Simulation summary

formula; symmetry; theory; interband ε2 (0.5 eV); interband ε2 (0.75 eV); interband ε2 (1 eV); interband ε2 (1.25 eV); interband ε2 (1.5 eV); interband ε2 (2 eV)
CaCu2In5 intermetallic; Immm, no. 71; r2SCAN meta-GGA; 46; 52; 49; 55; 50; 29